Simulation summary

orthorhombic Ba1 Cu3 Ni2 (Cmcm, no. 63), Pd replacing Ni, substituted fraction x = 1/8 by PBEsol => substitution energy -0.46 eV
orthorhombic Ag3 Au3 Mg2 (Immm, no. 71), Hg replacing Au (14-fold site), substituted fraction x = 1/12 by PET-OMat-S (machine-learned potential) => substitution energy 0.56 eV
monoclinic K2 S3 Te1 (P21/c, no. 14), Nb replacing Te, substituted fraction x = 1/4 by PET-OMat-S+D3(BJ) (machine-learned potential) => substitution energy -2.20 eV
Mg2PN3 (Cmc21), Se substituting for P, 1 in 6 by PBEsol => substitution energy 6.55 eV
Mg2VRh5B2 (P4/mbm), Ta substituting for V, 1 in 4 by r²SCAN+rVV10 => substitution energy -0.16 eV
rhombohedral B2 K1 O6 Sb1 (R-3, no. 148), Mo replacing Sb, substituted fraction x = 1/4 by rMS-RPBEl (remark: doubtful: it includes the strain energy of another functional's geometry) => substitution energy -0.90 eV
triclinic Ag1 Bi1 P2 S6 (P-1, no. 2), Se replacing S (site 2 of 6), substituted fraction x = 1/24 by r²SCAN+D3(BJ)-ATM (remark: doubtful: it includes the strain energy of another functional's geometry) => substitution energy 0.33 eV
KInBr3 (P-3), Sr substituting for K (9-fold site), 1 in 8 by PBEsol => substitution energy -0.88 eV
tetragonal O4 Sn1 Sr2 (P42/ncm, no. 138), Ti replacing Sn, substituted fraction x = 1/4 by HSE06 => substitution energy -4.91 eV
5H-CaAlSi (P-6m2, no. 187), Zr replacing Ca (site 3 of 3), substituted fraction x = 1/15 by PET-OMat-S (machine-learned potential) => substitution energy 0.32 eV
orthorhombic Br5 Cs1 Rb4 (Immm, no. 71), Ba replacing Rb (site 2 of 2), substituted fraction x = 1/12 by LDA => substitution energy 0.72 eV
monoclinic In2 O7 Si2 (C2/m, no. 12), Zn replacing In, substituted fraction x = 1/6 by PET-OMat-S (machine-learned potential) => substitution energy 2.06 eV